Q: What does LDA give for the indium selenide In2Se (Cmcm, no. 63)?
A: The density of states within about 0.2 eV of the Fermi level is 0.277 states/eV per atom.

Q: What does HSE give for the (100) surface of Nb2IrSi2 (P4/mbm) (9.2 Å film)?
A: The density of states within about 0.2 eV of the Fermi level is 0.400 states/eV per atom.

Task: estimate the GGA-PBEsol result for the (311) face-centered cubic Pt surface (3.5 Å thick).
Answer: density of states within about 0.2 eV of the Fermi level 1.817 states/eV per atom

Q: What does PBEsol+SOC give for L21 GdPd2In?
A: The density of states within about 0.2 eV of the Fermi level is 0.578 states/eV per atom, the largest spin moment on one atom is 6.776 μB and the largest orbital moment on one atom, in size is 0.035 μB.

Q: What does GGA-PBEsol give for the (110) face of Ti2W intermetallic (I4/mmm, no. 139) (9.0 Å thick)?
A: The density of states within about 0.2 eV of the Fermi level is 1.591 states/eV per atom.

Task: estimate the rev-vdW-DF2 result for Ni2CuAl4 intermetallic (R-3m, no. 166).
Answer: density of states within about 0.2 eV of the Fermi level 0.343 states/eV per atom

Q: What does HISS give for the (010) face of Pd5Au2Zn2 intermetallic (C2/m, no. 12) (6.0 Å thick)?
A: The density of states within about 0.2 eV of the Fermi level is 0.260 states/eV per atom.

Q: What does vdW-DF-cx give for a (110) film of LaCu2 intermetallic (≈13 Å thick, Cu → Au substitution at the outermost Cu sites)?
A: The density of states within about 0.2 eV of the Fermi level is 0.678 states/eV per atom.

Task: estimate the HSE result for the hafnium tantalum niobium nitride HfTa2NbN4 (P3m1, no. 156).
Answer: density of states within about 0.2 eV of the Fermi level 0.158 states/eV per atom

Task: estimate the GGA-PBEsol result for the (101) face of manganese iron boride Mn2FeB2 (P4/mbm, no. 127) (9.0 Å thick).
Answer: density of states within about 0.2 eV of the Fermi level 0.817 states/eV per atom, spin polarisation near the Fermi level 16.83 % and largest spin moment on one atom 2.925 μB

Task: estimate the GGA-PBEsol result for the (110) surface of CeCu2In (Fm-3m) (7.0 Å film) (remark: doubtful).
Answer: density of states within about 0.2 eV of the Fermi level 2.017 states/eV per atom

Q: What does r²SCAN give for the (101) Fe2Co4CGe2 surface (I4/mmm, no. 139) (8.3 Å thick)?
A: The density of states within about 0.2 eV of the Fermi level is 0.763 states/eV per atom, the spin polarisation near the Fermi level is -30.74 % and the largest spin moment on one atom is 2.592 μB.

Q: What does r2SCAN+rVV10 give for the (100) surface of MoPd3 (I4/mmm) (7.7 Å film)?
A: The density of states within about 0.2 eV of the Fermi level is 0.941 states/eV per atom.

Task: estimate the r2SCAN+SOC result for the (10-10) face of hafnium copper silicide Hf3Cu4Si2 (P-62m, no. 189) (10.8 Å thick).
Answer: density of states within about 0.2 eV of the Fermi level 0.528 states/eV per atom

Task: estimate the r²SCAN result for ZrPd4Zn5 intermetallic (P4/mmm, no. 123).
Answer: density of states within about 0.2 eV of the Fermi level 0.384 states/eV per atom

Task: estimate the GGA-PBEsol result for the (10-10) face of tin arsenide SnAs (P63/mmc, no. 194) (3.4 Å thick).
Answer: density of states within about 0.2 eV of the Fermi level 0.539 states/eV per atom

Task: estimate the GGA-PBEsol result for a (0001) film of MnPt2Ni9 intermetallic (thickness ≈ 12 Å, indexed as {111} in the underlying cubic cell, Pd substituted for the outermost Ni) (remark: doubtful).
Answer: density of states within about 0.2 eV of the Fermi level 1.295 states/eV per atom

Task: estimate the r2SCAN+SOC result for the (100) surface of ZrCuGeAs (P4/nmm) (9.2 Å film).
Answer: density of states within about 0.2 eV of the Fermi level 0.380 states/eV per atom

Q: What does HSE12s give for the (110) surface of CoPt (P4/nmm) (7.6 Å film) (remark: doubtful: the cells may be in different spin or electronic states, so their differences needn't come from the stated change)?
A: The density of states within about 0.2 eV of the Fermi level is 0.342 states/eV per atom, the spin polarisation near the Fermi level is -11.53 % and the largest spin moment on one atom is 2.483 μB.

Task: estimate the r²SCAN result for a (101) film of Y3Rh2Sn (about 10 Å thick (on the ordered crystal's own axes)).
Answer: density of states within about 0.2 eV of the Fermi level 0.571 states/eV per atom

Q: What does GGA-PBEsol give for the (100) surface of Ag4Al5 (I4/mmm) (17.1 Å film) (remark: doubtful)?
A: The density of states within about 0.2 eV of the Fermi level is 0.357 states/eV per atom.

Task: estimate the GGA-PBEsol result for the (001) ordered Ta0.5Nb0.5C surface (I41/amd, no. 141) (4.4 Å thick).
Answer: density of states within about 0.2 eV of the Fermi level 0.357 states/eV per atom

Q: What does r²SCAN give for the (100) face of hafnium niobium titanium carbide Hf2Nb3TiC6 (C2/m, no. 12) (9.5 Å thick) (remark: doubtful)?
A: The density of states within about 0.2 eV of the Fermi level is 0.426 states/eV per atom.

Task: estimate the LDA result for the molybdenum vanadium selenide MoVSe4 (Pm, no. 6).
Answer: density of states within about 0.2 eV of the Fermi level 0.632 states/eV per atom